DFT results

SbAsV2O8 [P2]
functional: DFT-LDA
mean electron mass: 1.22 electron masses

strontium gallium oxide (SrGa4O7) [C2/c], ε = +1.6% along [001], all other strain components zero
functional: N12-SX
theoretical band gap: 4.58 eV

cesium gold copper arsenide (Cs4AuCuAs2) [C2/m], uniaxial strain ε = -0.75% along [100]
functional: GGA-PBEsol
remark: doubtful
mean electronic relative permittivity: 7.565
long-wavelength refractive index (mean over directions): 2.751

L12 PtNi3 [Pm-3m]
functional: r2SCAN+SOC
density of states within about 0.2 eV of the Fermi level: 1.258 states/eV per atom
largest spin moment on one atom: 0.836 μB
largest orbital moment on one atom, in size: 0.101 μB

yttrium scandium sulfide (YSc2S3) [P-3m1]
functional: WC
volume: 18.2 Å³ per atom

Mg2ZnCd3Se3Te3 [Cm]
functional: PET-MAD-S 1.6 (machine-learned potential)
bulk modulus: 42 GPa

HfNb5 intermetallic [Cmmm]
functional: r²SCAN
volume: 18.6 Å³ per atom

FePt2Ni2 intermetallic [C2/m]
functional: PBEsol+DMFT
theoretical band gap: 0.00 eV

bismuth metasilicate (Bi2SiO5) [Cmc21], uniaxial strain ε = -3% along [100]
functional: r²SCAN
remark: without LO-TO splitting
top optical phonon: 1029 cm⁻¹

Y2GaAlN4 [I-4], on the lattice of In2GaAlN4
functional: GGA-PBEsol
mean electron mass: 0.72 electron masses

VW2 intermetallic [P-3m1]
functional: PET-OMat-S (machine-learned potential)
elastic constant C44: 101.4 GPa
Poisson's ratio (Hill average): 0.339
longitudinal speed of sound in a polycrystal: 5.017 km/s
transverse speed of sound in a polycrystal: 2.478 km/s
elastic Debye temperature: 333.9 K

Mg2Sn3S3Se2 [R-3m]
functional: GGA-PBEsol
remark: without LO-TO splitting
top optical phonon: 290 cm⁻¹